1. pyrrole adsorbed on α-cristobalite SiO2(101) with 2.4 OSiMe3 and 2.4 OH per nm², molecular adsorption, coverage 0.61 nm⁻²: r²SCAN+rVV10 (remark: not checked against measurements; one of several forms of this termination) adsorption energy (negative if bound) -0.63 eV
2. dissociation step Mo(CO)₃(ad) → Mo(CO)₂(ad) + CO(ad) on β-Mo₂N(001) with mixed Mo/N termination: optB88-vdW//rev-vdW-DF2 (remark: the same calculation in rev-vdW-DF2 missed its lab check; the saddle has no imaginary mode on a rigid slab) activation barrier from the adsorbed reactant 0.29 eV
3. gaseous Li(dmae), name: (2-dimethylaminoethoxo)lithium: B2GP-PLYP-D3(BJ)//ωB97X-D3(BJ) (remark: not checked against measurements) vertical ionization energy 7.71 eV, adiabatic ionization energy 7.33 eV
4. a-In-Zn-O (cation ratio In:Zn = 2:1), O atom (bonded to 2 In and 1 Zn; 2.90 Å from the defect) at interstitial H (charge -1; as H on metal; nearest metals Zn at 1.6 Å, In at 2.1 Å, In at 3.1 Å, In at 3.6 Å and Zn at 3.6 Å): DFT (r2SCAN) (remark: such values missed their lab check; a learned potential made the glass; usually not the lowest form at this charge) quadrupole coupling C_Q of ¹⁷O 5.40 MHz, field-gradient asymmetry η 0.44
5. ion-pair production in the gas phase (e + TaO₂Cl → TaO₂⁺ + Cl⁻ + e): r²SCAN-D4//ωB97X-D3(BJ) (remark: not checked against measurements) thermochemical threshold energy at 0 K 9.75 eV
6. cubic BAs (space group F4̄3m), Cr_{B} defect, neutral defect with 3 unpaired electrons: DFT-PBEsol (remark: from a small supercell, whose images affect the defect strongly) distance from Cr to As (the 4 nearest As) 2.29 Å
7. gas-phase reaction ZnHI → Zn + HI: transition-state theory on CCSD(T)//PBE0-D3(BJ) (remark: not checked against measurements) log10 of the high-pressure rate constant in s⁻¹ (200 °C) -14.1, log10 of the high-pressure rate constant in s⁻¹ (300 °C) -9.2, log10 of the high-pressure rate constant in s⁻¹ (400 °C) -5.7
8. alpha-Al₂O₃, (Cl_{O} + Oᵢ) complex, charge +1, atom: Al with 5 O at 1.76 to 2.04 Å and 1 Cl at 2.30 Å, 2.3 Å from the defect: r²SCAN ΔSCF (remark: such values missed their lab check, which had only other elements) core-level Al 2p binding-energy shift (relative to the perfect crystal) 0.75 eV, initial-state part of the Al 2p shift (relative to the perfect crystal) 0.82 eV, final-state (screening) part of the Al 2p shift (relative to the perfect crystal) -0.07 eV
9. thermal ALD of WSi2 on Si-terminated tetragonal WSi2(112) from WOCl4, then SiHCl3, then H2, doses: 10 Pa for 2 s then 100 Pa for 10 s then 100 Pa for 10 s, with 5 s purges: a mean-field microkinetic model on r²SCAN+rVV10//rev-vdW-DF2 (worse than guessing on published processes) (remark: this model missed its lab check; some by-products' volatility is assumed; saturation is unsure, as dense layers rebuild the surface; no growth of WSi2, with solid SiO2 favoured; that may be false, as this functional puts deposition too far uphill) net Si growth per cycle (100 °C) 0.00 atoms/nm², net W growth per cycle (100 °C) 0.00 atoms/nm², net Si growth per cycle (400 °C) 0.00 atoms/nm², net W growth per cycle (400 °C) 0.00 atoms/nm²
10. vacancy-compensated Be-doped Hf₀.₅Zr₀.₅O₂ (monoclinic, P21/c) with 3.12% Be on cation sites and 1.56% vacancies on O sites, epitaxially strained to the (001) plane of the polar phase at -2% biaxial strain, in its own lowest-energy orientation, single Zr₁₆Hf₁₅BeO₆₃ SQS: DFT (r2SCAN) (remark: not checked against measurements) mean static permittivity (at fixed strain) 17.8, static permittivity normal to the film (at fixed strain, with its long axis along the film's normal and its twofold axis in the film's plane) 15.3, mean optical permittivity 4.66, lowest principal static permittivity (at fixed strain) 15.0, middle principal static permittivity (at fixed strain) 19.0, highest principal static permittivity (at fixed strain) 19.2
11. the aqueous cleavage of the Si-Br bond of SiH(SiH3)2-Br (a cluster model of silicon after a halogen's etch) by F⁻, 3 further explicit waters, etchant at 1 mol/L, associative path: ωB97M-V/C-PCM//B3LYP-D4 (remark: this method missed its lab check; rough, as its top isn't a saddle) Gibbs energy barrier at 25 °C (largest rise from the reactants or any minimum reached first) 38.5 kJ/mol, log10 of the Eyring rate per bond in s⁻¹ (25 °C, 1 mol/L of etchant) 6.0
12. Pt in place of one Al atom 1.1 Å below the Al-terminated Al3Ti(110) surface: rev-vdW-DF2 height of Pt above the clean surface's top atoms -1.15 Å, displacement of Pt from the lattice site 0.04 Å, distance from Pt to the nearest Al 2.68 Å, distance from Pt to the nearest Ti 2.79 Å, Bader charge of Pt -2.40 e, largest displacement of a host atom 0.12 Å
13. a free-standing (110) film of 2 cation layers cut from tetragonal (P42/nmc) HfO2, indexed on a 3.6 × 3.6 × 5.2 Å cell, bare, held to its symmetry: r²SCAN+rVV10 (remark: not checked against measurements; keeps its phase only while its symmetry is held) mean bond length of O bound to 2 cations (at the surface) 2.01 Å, mean Bader charge of O bound to 2 cations (at the surface) -1.25 e
14. isolated system of one neutral vanadium atom and one neutral technetium atom, head-on approach along the lowest potential curve found, at the stated c.m. energy: scalar-relativistic r²SCAN (remark: not checked against measurements) distance of closest approach (at 300 eV) 0.794 Å, distance of closest approach (at 1000 eV) 0.588 Å, distance of closest approach (at 3000 eV) 0.406 Å
15. zinc-blende AlP (space group F4̄3m), Cr_{Al} defect: DD-RSH-CAM (remark: this method missed its lab check) highest stable charge 1 e, lowest stable charge -1 e
16. wurtzite AlN with Y on 16.7% of the cation sites, (0001) film at +3% biaxial strain, one quasi-random Al40Y8N48 cell: DFT (r2SCAN) (remark: the same calculation in r2SCAN+rVV10 missed its lab check) electromechanical coupling kt² 16.5 %
17. bare Mo(110), ordered monolayer of the thiol C8H18S (R-SH → RS* + ½ H2, R = octyl), 4.77 molecules per nm², 1 per cell: rev-vdW-DF2 (remark: not checked against measurements) reaction energy per molecule (from the uncoated surface and the gas, negative if favourable) -3.06 eV, reaction energy per area (from the uncoated surface and the gas, negative if favourable) -14.6 eV/nm², work function of the uncoated surface 4.83 eV
18. adsorbate-free Ir(111), N atom (in C4H10NSi; bonded to 2 C and Si) of reacted SiH3(NEt2) (split into C4H10NSi (on Ir) and 3 × H (on Ir)), θ = 0.98 nm⁻²: PBEsol ΔSCF on r²SCAN+rVV10 geometries (remark: not checked against measurements; other products may be lower) core-level N 1s binding-energy shift (relative to N bonded to 2 C and Si in gaseous SiH3(NEt2), after adding the adsorbate-free surface's work function) -0.17 eV
19. sinoite (Si₂N₂O), Cu_{Si} defect, charge -2, spin 1/2, about C1 symmetry, nucleus: Si with 1 O at 1.63 Å and 3 N at 1.65 to 1.74 Å, 2.98 Å from the atom with the most spin: DD-PBE0 on HSE06 geometries (remark: the isotropic part lacks core polarization) isotropic ²⁹Si hyperfine coupling a 5.22 MHz, axial ²⁹Si hyperfine coupling b (A∥ = a + 2b) 0.45 MHz
20. neutral loss of OH on electron ionization of gaseous TeO(OH)₂ (products: TeO(OH)⁺ + OH + 2 e⁻): B2GP-PLYP-D3(BJ)//ωB97X-D3(BJ) (remark: not checked against measurements) thermochemical threshold energy at 0 K 11.73 eV
21. reaction Ti(N(CH3)2)2Cp(NH)* → Ti(N(CH3)2)Cp(NH)* + N(CH3)2* on N/Ti-terminated TiN(100): rev-vdW-DF2 (remark: this method missed its lab check) activation barrier from the adsorbed reactant 0.53 eV
22. clean ruthenium (0001) surface, reaction HfCl4 → HfCl3* + Cl* at a full inhibitor layer of 3-hexyne (bound by hexyne → C6H9* + ½ H2; 3.2 per nm²), simulation cell cross-section 1.57 nm²: rev-vdW-DF2//r²SCAN+rVV10 (remark: not checked against measurements) reaction energy (from the separated reactants to the adsorbed products) 0.46 eV
23. SiCl₄ on (010)-oriented NiSi with a mixed Ni/Si terminating layer (crystal axes chosen so that b < a < c): detailed balance with unit sticking on rev-vdW-DF2 (remark: this method missed its lab check on binding energies) log10 of the desorption rate constant in s⁻¹ (200 °C) 12.1, log10 of the desorption rate constant in s⁻¹ (300 °C) 12.6, log10 of the desorption rate constant in s⁻¹ (400 °C) 13.0
24. gaseous Rh(hfac)⁻, doublet, anion of: (hexafluoroacetylacetonato)rhodium: ωB97X-D3(BJ) Hirshfeld charge on the Rh atom 0.11 e, Hirshfeld charge on the hexafluoroacetylacetonato ligand -1.11 e, Hirshfeld spin population on the Rh atom 1.55, Hirshfeld spin population on the hexafluoroacetylacetonato ligand -0.55